First-principles data

Crystal  Space group  Case  Functional  Remark  Result
(001) V4SiSe8 surface  F-43m  5.0 Å film  DFT-r2SCAN  doubtful  ionization energy 5.07 eV
(110) VRuIrGa surface  F-43m  6.4 Å film  vdW-DF-cx  -  work function 4.62 eV
stibnite (Sb2S3)  -  two-dimensional crystal, 2 layers  MACE-MPA-0+D3(BJ) (machine-learned potential)  -  cleavage energy 0.55 J/m2
langasite-type Sr3Fe3Si2SbO14  -  Ni(Fe), 1 in 6  DFT-PBEsol  not the ground state; doubtful: two programs disagree under PBEsol  substitution energy 1.96 eV
(100) MgZrAg surface  P4/nmm  11.5 Å film  HSE12  doubtful: it includes the strain energy of another functional's geometry  surface energy 1.45 J/m2
Mg2BeS2Se  I4mm  -  DFT-PBEsol  -  lattice constant a 3.663 Å; lattice constant c 15.00 Å; density 3.311 g/cm³; mean distance to the nearest neighbour 2.371 Å; mean distance from Be to its 6 nearest neighbours 2.511 Å
chalcopyrite MgSiP2  I-42d  Ag(Mg), 1 in 10  DFT-r2SCAN  -  substitution energy 2.27 eV
Ba8Sr6Ir  R-3  C(i)^{×}, 30-atom cell, from the pure elements  DFT-r2SCAN  -  formation energy 0.89 eV
(110) Rb2Cu2HfTe4 surface  C2/m  11.9 Å film  DFT-HSE06  -  computed smallest direct gap 1.291 eV
GaAl2As2Sb  Imm2  -  DFT-PBEsol  doubtful  static dielectric constant 13.8
CoNi5  P4/mmm  -  DFT-r2SCAN  -  density of states within about 0.2 eV of the Fermi level 1.071 states/eV per atom; spin polarisation near the Fermi level -72.60 %; largest spin moment on one atom 1.974 μB
SrCoRuGe2  I-4m2  -  PET-OMat-S (machine-learned potential)  -  shear modulus (Hill average) 48.61 GPa; Young's modulus (Hill average) 119.7 GPa; elastic constant C11 156.0 GPa; elastic constant C12 52.33 GPa; elastic constant C13 50.23 GPa; elastic constant C33 82.67 GPa
(100) SrMg2InSn surface  I4mm  4.7 Å film  HISS  -  work function 3.48 eV
Ba3AuGa  Fmmm  V(Ga)^{×}, 30-atom cell  DFT-HSE06  -  density of states within about 0.4 eV of the Fermi level 0.725 states/eV per atom
cubic BaF2  Fm-3m  neutral Ba interstitial, 24-atom cell, Ba-rich  DFT-r2SCAN  -  formation energy 3.33 eV
(11-20) Sc2PBi surface  R-3m  9.5 Å film  DFT-r2SCAN  -  work function 4.24 eV
IrIn3  Cmcm  V(In)^{×} (12-fold site), 24-atom cell, In-rich  DFT-r2SCAN  -  formation energy 1.20 eV
ordered CdS0.4Se0.6  Cm  Mg(Cd) (site 4 of 5), 1 in 15  PBE0  -  computed widest gap near the Fermi level 2.318 eV; computed gap between filled and empty levels 2.318 eV
CaFeCoC2  I-4m2  -  DFT-PBEsol  -  density of states within about 0.2 eV of the Fermi level 0.425 states/eV per atom
KNa2Cu3P2  R-3m  Mg(Na), 1 in 8  DFT-r2SCAN  -  substitution energy 0.91 eV
(010) Y6CuSe3S2 surface  C2/m  17.8 Å film  PET-OMat-S (machine-learned potential)  -  surface energy 0.84 J/m2
LaMn2BSi2  P4/mmm  Si(B)^{×}, 24-atom cell  DFT-PBEsol  -  density of states within about 0.4 eV of the Fermi level 0.646 states/eV per atom; spin polarisation near the Fermi level -10.10 %; net spin moment of the cell 2.807 μB; largest spin moment on one atom 0.478 μB
(010) V5Ir surface  Cmmm  18.7 Å film  MS1  doubtful: it includes the strain energy of another functional's geometry  surface energy 3.26 J/m2
WSi  P4/nmm  (110) surface, 11.2 Å film  rev-vdW-DF2  -  density of states within about 0.2 eV of the Fermi level 0.458 states/eV per atom